First-principles data

MgCuPdZn (space group F-43m) by WC -> volume 14.1 Å³/atom
MnCo3 (space group Pm-3m) by DFT (PBEsol) -> volume 10.1 Å³/atom